Simulation summary

diamond cubic Si (Fd-3m), Pt on Si's site next to interstitial O, charge 0, Cs symmetry, local vibrational mode: the highest of 2, an asymmetric Si-O-Si stretch
functional: r2SCAN meta-GGA
vibrational frequency in the harmonic approximation: 1111 cm⁻¹
harmonic vibrational frequency (64-site supercell, single k-point): 1099 cm⁻¹
ω_harm (¹⁶O→¹⁸O at defect O): 1060 cm⁻¹

NH2/NH-terminated β-Si3N4(0001) (6.0 NH2 nm⁻², 6.0 NH nm⁻²), band of the bend of NH bonded to two Si (mixed with the wag of NH2 bonded to Si; the lower in wavenumber of 2 such; 9 modes per cell), cell area 1.5 nm²
functional: r²SCAN+rVV10
remark: such values missed their lab check in r2SCAN+rVV10
intensity-weighted band center in the harmonic approximation: 779 cm⁻¹
harmonic frequency with H replaced by D: 570 cm⁻¹

amorphous SiO2 surface with 4.1 OH groups per nm², band of the antisymmetric deformation of CH3 bonded to Si (4 modes per cell) at the reacting site before the step O-H* + O-SiMe2(NMe2)* → (O)2SiMe2* + HNMe2 (earlier: SiMe2(NMe2)2 binds at O-H and loses NMe2 as HNMe2), cell area 1.5 nm²
functional: r²SCAN+rVV10
remark: such values missed their lab check in r2SCAN+rVV10; one small patch, and a learned potential made the glass
intensity-weighted band center in the harmonic approximation: 1445 cm⁻¹
harmonic frequency with H replaced by D: 1042 cm⁻¹

ferroelectric orthorhombic HfO2, H interstitial adjacent to the H interstitial, charge 0, C1 symmetry, local vibrational mode: the highest of 4, mainly a stretch of H-H
functional: HSE06 at r²SCAN's lattice
vibrational frequency in the harmonic approximation: 4261 cm⁻¹

4H-SiC (P63mc), interstitial Si, 4H polytype, charge -2, C1 symmetry, local vibrational mode: the 3rd highest of 4 found about its light atoms, in a phonon gap
functional: r2SCAN meta-GGA
remark: its lab check passed, but had no case like this; further local modes may be missing
vibrational frequency in the harmonic approximation: 713 cm⁻¹
harmonic wavenumber for ²⁸Si → ³⁰Si isotopic substitution at the Si atom of the defect: 711 cm⁻¹
harmonic frequency with ¹³C replacing one ¹²C atom 1.82 Å from the defect's Si: 704 cm⁻¹

chlorinated α-Al2O3(0001), with 5.1 terminal Cl and 5.1 bridging OH per nm², band of the bend of OH bonded to three Al (the higher in wavenumber of 2 such; 7 modes per cell), cell area 1.4 nm²
functional: GGA-PBEsol
remark: such values missed their lab check in r2SCAN+rVV10
intensity-weighted band center in the harmonic approximation: 1034 cm⁻¹

monoclinic ZrO2, N interstitial, charge +2, C1 symmetry, local vibrational mode: the highest of 2
functional: RPBE at r²SCAN's lattice
remark: its lab check passed, but had no case like this
vibrational frequency in the harmonic approximation: 1066 cm⁻¹

InGaZnO4 (#10), substitutional N on the O site, Ga and Zn ordered in rows, charge +4, C1 symmetry, local vibrational mode: the 2nd highest of 3 found about its light atoms, an asymmetric O-N-O stretch
functional: PBEsol at r²SCAN's lattice
remark: its lab check passed, but had no case like this; further local modes may be missing
vibrational frequency in the harmonic approximation: 936 cm⁻¹

bixbyite In2O3 (Ia-3), N on O's site next to Si on In's site, charge 0, C1 symmetry, local vibrational mode: the 2nd highest of 7 found about its light atoms, mainly a stretch of O-Si
functional: RPBE at r²SCAN's lattice
remark: its lab check passed, but had no case like this; the structure may be metastable in r2SCAN
vibrational frequency in the harmonic approximation: 719 cm⁻¹

h-BN (P63/mmc), C on B's site next to interstitial H, at the measured lattice, charge 0, C3v symmetry, local vibrational mode: the only one, mainly a stretch of C-H
functional: HSE06 hybrid DFT
vibrational frequency in the harmonic approximation: 3146 cm⁻¹